Calculated properties

| crystal | space group | case | functional | remark | formation energy [eV/atom] | experimental value |
|---|---|---|---|---|---|---|
| SnZrS4 | P3m1, trigonal | - | PBE+D3(BJ) | - | -1.09 | - |
| ordered BaZr0.5Ti0.5O3 | Fm-3m, cubic | - | PBEsol | - | -3.31 | - |
| ordered SnS0.75Se1.25 | P3m1, trigonal | - | LDA | doubtful: it includes the strain energy of another functional's geometry | -0.18 | - |
| Al2CO | F-43m, cubic | - | PBE+D3(BJ) | - | -1.09 | - |
| PbSnSeTe | R3m, rhombohedral | - | rev-vdW-DF2 | - | -0.43 | - |
| Ni3Co3Fe2 | P-4m2, tetragonal | - | r2SCAN | doubtful: it includes the strain energy of another functional's geometry | -0.05 | - |
| ordered Mg0.5Zn0.5O | R-3m, rhombohedral | - | MACE-MPA-0+D3(BJ) (machine-learned potential) | - | -2.23 | - |
| Ga3Te2S | P-3m1, trigonal | ordered, space group P-3m1, 17% unlike pairs | PET-MAD-S 1.6 (machine-learned potential) | - | -0.27 | - |
| ordered GeS0.5Se1.5 | - | 2D sheet | PBEsol | doubtful: it includes the strain energy of another functional's geometry | -0.17 | - |
| YGe2InTe5 | P3m1, trigonal | - | optB86b-vdW | doubtful: it includes the strain energy of another functional's geometry | -0.50 | - |
| ZB GaAs | - | - | LAK | - | -0.49 | formation enthalpy = -17 kcal/mol, or -0.369 eV/atom (298 K) |
| Zr2CN | P-3m1, trigonal | - | r²SCAN+rVV10 | doubtful: it includes the strain energy of another functional's geometry | -1.60 | - |
| WSnO5 | I4mm, tetragonal | - | r²SCAN+D3(BJ) | - | -1.85 | - |
| Sn3ZrO6 | P4/mmm, tetragonal | - | PBE | doubtful: it includes the strain energy of another functional's geometry | -1.78 | - |
| Ga4Al4N7P | Cm | - | PBEsol | - | -0.86 | - |
| Pt2S2SeTe | P3m1 | - | r²SCAN+D3(BJ) | - | 0.05 | - |
| ReWO6 | Pmma, orthorhombic | - | r2SCAN | - | -2.02 | - |
| CaFe2PbO6 | P4/mmm | - | PBEsol | doubtful: it includes the strain energy of another functional's geometry | -1.65 | - |
| CuLiB2C2 | P-3m1, trigonal | - | PBE | - | -0.08 | - |
| TaBiSn2O6 | Amm2, orthorhombic | - | r²SCAN+rVV10 | - | -1.83 | - |
| SnMgS3 | R3m, rhombohedral | - | vdW-DF-C09 | - | -0.87 | - |
| scheelite-type VLuO4 | - | - | PBE | doubtful: it includes the strain energy of another functional's geometry | -2.88 | - |
| rock-salt RbI | Fm-3m | - | PBE+D3(BJ) | - | -1.82 | formation enthalpy = -79 kcal/mol (298 K) |
| ordered Sn0.25Ge0.75Te | Cm, monoclinic | - | SevenNet-l3i5 (machine-learned potential) | - | -0.14 | - |
| KLaHf2O6 | Amm2 | - | LAK | doubtful: it includes the strain energy of another functional's geometry | -3.69 | - |
| BiNbSe4 | Cmmm | - | PET-MAD-S 1.6 (machine-learned potential) | - | -0.43 | - |
| TiFe2BaO6 | R3, rhombohedral | - | PBEsol | - | -2.16 | - |
| ordered Cd0.25Zn0.75O | Cm, monoclinic | - | PBEsol | - | -1.32 | - |
| rhombohedral GeTe | - | - | PW91 | - | -0.10 | formation enthalpy = -0.169 eV/atom (298 K) |
| Al2Mo3Ti3C4 | P3m1, trigonal | - | PET-OMat-S (machine-learned potential) | - | -0.51 | - |
| rutile CrO2 | P42/mnm, tetragonal | - | PW91 | doubtful: it includes the strain energy of another functional's geometry | -2.04 | formation enthalpy = -2.066 eV/atom (298 K) |
| Pb2ZnCuO6 | R3, rhombohedral | - | PBEsol+D3(BJ) | doubtful: it includes the strain energy of another functional's geometry | -0.90 | - |